Computed values

compound; space group; system; functional; remark; result
NdSb3Te6; P21/m; (10-2) face; r²SCAN+rVV10; -; surface energy 0.29 J/m2
BaSO4; Pnma; -; HSE06; -; "calculated minimum direct band gap 8.18 eV; calculated Eg (with SOC) 8.13 eV"
YNiGa4; Cmcm; -; r2SCAN; -; magnetic moment 0.00 Bohr magnetons per atom
Mo4GaAlC2; P-6m2; -; r²SCAN, at 300 K with vibrations; -; r2SCAN volume at 300 K including vibrational effects 13.35 Å^3/atom
Fe8Pt; I4/mmm; -; r2SCAN; -; bulk modulus B 192 GPa
TiNi6Cu; P4/mmm; -; r2SCAN; -; "shear modulus μ 93 GPa; Young's modulus E 244 GPa"
NaLi2Ag2; P4/mmm; -; r2SCAN; -; bulk modulus B 25 GPa
V2RhC; P63/mmc; -; linear response in r²SCAN; -; λep (r2SCAN) 0.44
Zr4AlC3; P63/mmc; -; r2SCAN; -; "shear modulus μ 125 GPa; Young's modulus E 298 GPa"
BaGdCl5; C2/c; (11-1) face; r2SCAN; perhaps lowered by a distortion; surface energy 0.25 J/m2
Sc2Mo; I4/mmm; -; PBEsol; -; magnetic moment 0.00 Bohr magnetons per atom
Sc3RuSi3; Pnma; (101) face; r2SCAN; -; work function 3.58 eV
Ag2CdSiTeS3; Cm; -; HSE06; -; calculated band-gap energy 1.50 eV
K3Pd2O4; Cmcm; -; r2SCAN; -; average volume per atom 17.6 Å^3/atom
Sc2BiP; P63/mmc; (10-10) face; r²SCAN+rVV10; -; work function 4.55 eV
alpha-PbO2-type germanium oxide; -; -; HSE06; -; highest principal lattice thermal conductivity at 300 K from the Peierls–Boltzmann equation with the HSE06 hybrid functional 30.65 W/m-K
Ba2La3Ti3NbO15; P3c1; -; r2SCAN; -; "shear modulus μ 64 GPa; Young's modulus E 167 GPa"
Sc3GaN2; P63/mmc; -; r2SCAN; -; "shear modulus μ 101 GPa; Young's modulus E 243 GPa"
MgPtAu2O4; C2/m; temperature: 300, grain: 20; r2SCAN; -; lattice thermal conductivity along the c axis at 300 K (BTE, r2SCAN) 11.82 W/m-K
Ca2SnO4; Pbam; -; r2SCAN; -; "ε∞ 3.66; lowest Γ-point optical vibrational wavenumber 107 cm⁻¹; top of the phonon spectrum at Γ with the LO–TO correction applied 653 cm⁻¹"
Rb2Zn3SiAs4; C222; -; r²SCAN+rVV10; -; "lattice thermal conductivity κa at 300 K from r2SCAN BTE calculations 2.08 W/m-K; κL along b at 300 K (r2SCAN, phonon BTE) 0.88 W/m-K; lattice thermal conductivity along the c axis at 300 K (BTE, r2SCAN) 2.06 W/m-K; thermal-conductivity-weighted median phonon mean free path at 300 K from r2SCAN BTE calculations 15.7 nm; average lattice thermal conductivity κL at 300 K without isotope scattering (Boltzmann transport equation, r2SCAN) 1.69 W/m-K; four-phonon scattering rate of heat-carrying phonons normalized to their total rate at 300 K (Boltzmann equation, r2SCAN functional) 12.0 %"
Ta3GaN; Cmcm; -; r2SCAN; -; magnetic moment 0.00 Bohr magnetons per atom
La2SnAs; Cmcm; -; r²SCAN+rVV10; -; "crystallographic density Dx 6.35 g/cm³; signed distance to the hull of all other phases (positive above) 20 meV atom⁻¹; energy of cohesion 5.11 eV/atom; DOS at the Fermi level 0.50 per eV per atom"
Mg2CdIn5; Pbam; (201) face; r2SCAN; -; surface energy 0.41 J/m2